First-principles data

At the r2SCAN level, Cs3NaHg2H8 (P-3m1, no. 164) shows an electron density-of-states effective mass of 0.73 m_e, a CB effective density of states at room temperature of 1.6e+19 per cm³, an energy separation between the two lowest conduction bands of 0.84 eV, a m_h of 2.9 m_e, a density of states effective mass of holes of 8.2 m_e and an effective density of states in the valence band at room temperature of 5.8e+20 per cm³. At the r2SCAN+rVV10 level, C28H22Cl2N2 (P-1) shows an electron density-of-states effective mass of 3.7 m_e, a CB effective density of states at room temperature of 1.8e+20 per cm³, an energy separation between the two lowest conduction bands of 0.48 eV, a m_h of 6.3 m_e, a density of states effective mass of holes of 4.5 m_e and an effective density of states in the valence band at room temperature of 2.4e+20 per cm³. At the r2SCAN level, LaY3N4 (P2/c, no. 13) shows an electron density-of-states effective mass of 0.39 m_e, a CB effective density of states at room temperature of 6.1e+18 per cm³, an energy separation between the two lowest conduction bands of 0.00 eV, a m_h of 0.63 m_e, a density of states effective mass of holes of 1.8 m_e and an effective density of states in the valence band at room temperature of 5.9e+19 per cm³. At the r2SCAN+U level, LiCrF4 (I41md, no. 109) shows an electron density-of-states effective mass of 7.4 m_e, a CB effective density of states at room temperature of 5.1e+20 per cm³, a ΔE to next CB (same spin) of 0.27 eV, an energy separation to the opposite-spin conduction band minimum of 1.08 eV, a m_h of 25 m_e and a density of states effective mass of holes of 22 m_e. According to r2SCAN, CsGaSiO4 (P63, no. 173) has an electron density-of-states effective mass of 0.44 m_e, a CB effective density of states at room temperature of 7.3e+18 per cm³, an energy separation between the two lowest conduction bands of 1.67 eV, a m_h of 5.9 m_e, a density of states effective mass of holes of 11 m_e and an effective density of states in the valence band at room temperature of 8.5e+20 per cm³. According to r2SCAN+U, KSnMoF6 (P3, no. 143) has an electron density-of-states effective mass of 2.1 m_e, a CB effective density of states at room temperature of 7.8e+19 per cm³, a ΔE to next CB (same spin) of 0.26 eV, a m_h of 5.2 m_e, a density of states effective mass of holes of 8.3 m_e and an effective density of states in the valence band at room temperature of 6e+20 per cm³. At the r2SCAN+rVV10 level, Sr2LaPaAs4 (P2/m, no. 10) shows an electron density-of-states effective mass of 0.62 m_e, a CB effective density of states at room temperature of 1.2e+19 per cm³, an energy separation between the two lowest conduction bands of 0.04 eV, a m_h of 0.49 m_e, a density of states effective mass of holes of 0.60 m_e and an effective density of states in the valence band at room temperature of 1.2e+19 per cm³. According to r2SCAN+rVV10, C2O3F6 (P-1, no. 2) has an electron density-of-states effective mass of 7.8 m_e, a CB effective density of states at room temperature of 5.5e+20 per cm³, an energy separation between the two lowest conduction bands of 0.07 eV, a m_h of 32 m_e, a density of states effective mass of holes of 22 m_e and an effective density of states in the valence band at room temperature of 2.6e+21 per cm³.